Calculated properties

We ran r2SCAN on CoAl (Imma) and found that its ρ is 5.90 g cm⁻³, its decomposition energy (negative if stable) is 134 meV atom⁻¹, its energy of cohesion is 4.56 eV atom⁻¹ and its DOS(EF) is 0.28 per eV per atom. Experiment gives CoAl (cubic, Pm-3m) a density of 6.04 g/cm³ (theoretical density).